Q: What does DFT-HSE06 give for titanium at the gallium position in zinc-blende GaSb in F-43m (spin-polarized, total moment 1 μB at charge state 0 and 2 μB at charge state -1) (remark: such values missed their lab check)?
A: The relaxation energy in charge state 0, from the equilibrium geometry of charge state -1 is 0.06 eV, the HR factor, q = 0, starting at the q = -1 geometry is 3.9, the energy of the effective phonon mode at charge 0, 1D configuration coordinate for the 0/-1 transition is 13 meV, the relaxation energy in charge state -1, from the equilibrium geometry of charge state 0 is 0.06 eV, the HR factor, q = -1, starting at the q = 0 geometry is 3.8 and the energy of the effective phonon mode at charge -1, 1D configuration coordinate for the 0/-1 transition is 14 meV.

Task: estimate the RPBE//rev-vdW-DF2 result for the decomposition of SiH2I2* to SiH2I* + I* over silicon-terminated tetragonal WSi2(112) with preadsorbed bromine (6.4 atoms/nm²) (slab area 1.24 × 10⁻¹⁴ cm² per cell) (remark: the layer has a lower arrangement that the search missed; the surface itself rearranges; the layer rearranges into a higher form than its reference, and a lower one may exist; it binds differently on the clean surface).
Answer: transition-state energy relative to that on the clean surface, both referenced to the gas phase 2.69 eV

Task: estimate the LAK on r²SCAN geometries result for an O atom (neighbours Ga at 1.86 Å (which has 4 O), Zn at 1.93 Å (4 O), Ga at 1.96 Å (5 O); 3.63 Å from the defect) at an O vacancy holding one H (charge -1; as H on metal; the missing O was bonded to 2 Ga and 1 Zn; nearest metals Ga at 1.2 Å, Ga at 1.7 Å, Zn at 2.7 Å, Ga at 3.5 Å and Zn at 3.6 Å) in amorphous Ga-Zn oxide (Ga:Zn = 1:1) (remark: such values missed their lab check; a learned potential made the glass; metals trap two of the electrons).
Answer: ¹⁷O quadrupolar coupling constant C_Q 5.54 MHz and EFG asymmetry parameter η 0.33

Q: What does PBE0-D3(BJ)//ωB97X-D3(BJ) give for gaseous SiCpH2 (name: (cyclopentadienyl)dihydridosilicon) (remark: not checked against measurements)?
A: The EA_adiab is 1.50 eV and the anion vertical detachment energy is 2.21 eV.